DFT results

Compound	Symmetry	Functional	Result
Ge1 N2 P1 Ti4	P-6m2	DFT (r2SCAN)	Ti 3d PDOS per atom integrated over occupied states 2.8; band center ε_3d − E_F of occupied Ti states -2.99 eV; Ge 4s PDOS per atom integrated over occupied states 1.5; band center ε_4s − E_F of occupied Ge states -9.06 eV; Ge 4p PDOS per atom integrated over occupied states 2.9; band center ε_4p − E_F of occupied Ge states -3.48 eV
F5 Fe1 Y1	C2/c	r2SCAN+U	band gap pressure coefficient -5.6 meV/GPa; calculated slope of E_g versus the natural logarithm of volume 0.51 eV; calculated direct band gap deformation potential ∂E_g,dir/∂ln V 0.50 eV; fractional change in magnetic moment per fractional change in volume 0.02; bulk modulus (K) 91.7 GPa
Co1 F5 Sc1	C2/c	r2SCAN+U	mean atomic volume 13.5 Å³ per atom
Hf1 Mg1 O12 S3	R3c	hybrid DFT (HSE06)	calculated energy gap 6.73 eV
AgBiGeTe3	P21/m	r2SCAN+rVV10	Ge 4s PDOS per atom integrated over occupied states 1.8; band center ε_4s − E_F of occupied Ge states -7.40 eV; Ge 4p PDOS per atom integrated over occupied states 2.2; Te 5s PDOS per atom integrated over occupied states 1.8; band center ε_5s − E_F of occupied Te states -11.18 eV; Te 5p PDOS per atom integrated over occupied states 4.3
Rb3CeY2S6	C2/m	r2SCAN+rVV10	conduction-band effective mass along b 0.69 m_0; electron mass in a direction 6° away from the perpendicular to the b–c plane 0.70 m_0; electron effective mass at 6° from the c axis 0.75 m_0
LiPb2YTe4	P2/m	r2SCAN+rVV10	V_zz(Li) 0.024 ×10²¹ V/m²; η_Q(Li) 0.10; absolute value of eQV_zz/h at the lithium nucleus 0.023 MHz; highest pure quadrupole resonance frequency of lithium 0.012 MHz; V_zz(Y) -2.91 ×10²¹ V/m²; η_Q(Y) 0.08
Br6 Pb1 Pd1 Rb2	Fm-3m	r2SCAN+rVV10	VB1–VB2 splitting in the spin channel of the VBM 0.55 eV
Ho2 Rb3 Te6 Tm1	C2/m	r2SCAN+rVV10	m_h* along b 0.37 m_0; effective mass of holes in the a direction 0.37 m_0; out-of-plane hole effective mass (⊥ ab) 2.6 m_0
I2 O6 Sr1	P-1	DFT (r2SCAN)	hole mass m_h at 3 degrees from [1−10] 3.0 m_0; hole mass m_h at 6 degrees from [110] 29 m_0
Co2 Ir1 Rh1	P4mm	DFT (r2SCAN)	average QTAIM charge of Co 0.21 e; average QTAIM charge of Rh -0.12 e; average QTAIM charge of Ir -0.30 e
BeIn2Br4	P21/m	r2SCAN+rVV10 shifted to the HSE06 gap	static refractive index n(0) 2.18; electronic part of the relative permittivity (ε_el) 4.74; real refractive index (589 nm) 2.30; birefringence in the long-wavelength limit 0.045; 589 nm birefringence 0.048; reciprocal dispersive power 13